DFT results

According to revTPSS, Cs3Mg3BrCl8 in Cm (remark: doubtful: it includes the strain energy of another functional's geometry) has an energy of formation of -2.01 eV/atom. At the GGA-PBEsol level, CrFe2 in Fmmm (remark: not the ground state) shows a net moment of 1.24 μB/atom. At the LDA level, the neutral copper interstitial in Mg3ICl5 in P31m (supercell size: 27 atoms, reference: pure elements) (remark: doubtful: it includes the strain energy of another functional's geometry) shows a defect formation energy of 3.54 eV. At the r²SCAN level, PtSeTe in P3m1 shows a lattice constant a of 3.905 Å and a lattice constant c of 5.401 Å. At the MACE-MPA-0 (machine-learned potential) level, a neutral sulfur vacancy in dihafnium sulfide in P63/mmc (supercell of 24 atoms, under hafnium-rich conditions) shows a defect formation energy of 0.98 eV. According to GGA-PBE, the PdAu2(001) surface in I4/mmm (11.8 Å thick film) has a mean distance to the nearest neighbour of 2.836 Å, a distance between the film's outermost nuclei of 9.786 Å and a shortest distance between two atoms of 2.832 Å. According to r²SCAN, a neutral nitrogen vacancy (next to 2 Al and 4 Sc) in ordered Sc0.8Al0.2N in C2/m (30-atom simulation cell) has a mean outward shift of the defect site's first shell of neighbours of 0.080 Å and a largest shift of a host atom of 0.128 Å. According to GGA-PBEsol, Zn substituting for Si in TiGeSi in F222 (1 in 12) has a density of states within about 0.4 eV of the Fermi level of 0.422 states/eV per atom. At the GGA-PBE level, ZrSnSi2O8 in Cm (remark: doubtful: the cell and its end members may not have kept one structure) shows an energy of mixing from ZrSi3O8 and ZrSn3O8 in the Fmm2 structure of -7.546 meV/atom. At the rSCAN level, the neutral hydrogen interstitial in hcp copper (supercell size: 36 atoms, reference: pure elements) (remark: doubtful: it includes the strain energy of another functional's geometry) shows a defect formation energy of 0.33 eV. At the GGA-PBE level, BaPbAlTaO6 in F-43m (remark: doubtful: it includes the strain energy of another functional's geometry) shows an energy of mixing from Ba2AlTaO6 and Pb2AlTaO6 in the Fm-3m structure of 0.356 meV/atom. At the PBE+D3(BJ) level, the ordered AlP0.5As0.5(11-20) surface in R3m (7.9 Å thick film) shows a calculated smallest direct gap of 1.585 eV. At the LDA level, c-boron monoarsenide (remark: doubtful: it includes the strain energy of another functional's geometry) shows an energy of formation of -0.03 eV/atom. At the PET-MAD-S 1.6+D3(BJ) (machine-learned potential) level, an isolated sheet of MoAsF in R3m (1-layer) shows an energy of formation of -0.91 eV/atom. According to r²SCAN, In6P2As3Sb in Cm has an energy of formation of -0.34 eV/atom. According to PET-OMat-S (machine-learned potential), Cd2ZnS2Se in Imm2 has a volume of 25.2 Å³/atom. At the GGA-PBE level, the MoTiC2(11-20) surface in P-6m2 (7.1 Å thick film) shows a work function of 3.98 eV. According to GGA-PBE, the CuPt-ordered In0.5Ga0.5Sb(11-20) surface in R3m (6.8 Å thick film) has an ionization energy of 4.61 eV. At the GGA-PBEsol level, the (11-20) surface of InGaNSb in R3m (3.9 Å film) shows a mean distance to the nearest neighbour of 2.094 Å, a distance between the film's outermost nuclei of 3.160 Å and a shortest distance between two atoms of 1.855 Å. According to GGA-PBEsol, the TaTiRu2(100) surface in Pmma (6.6 Å thick film) has a density of states within about 0.2 eV of the Fermi level of 0.785 states/eV per atom. At the MEAM (force field) level, Ti3Pd5 in P4/mmm shows a volume of 15.2 Å³/atom. At the HSE06+D4 level, the (11-20) surface of Hg4ZnS5 in R3m (6.2 Å film) shows a calculated smallest direct gap of 1.901 eV. According to r²SCAN, a neutral Ag vacancy in alpha′-Ag3In in Pm-3m (32-atom cell) (remark: doubtful) has a density of states within about 0.4 eV of the Fermi level of 0.325 states/eV per atom. According to GGA-PBEsol, In substituting for Cu (site 2 of 2) in MgCuO2 in P21/m (1 in 8) (remark: doubtful) has a substitution energy of -1.83 eV.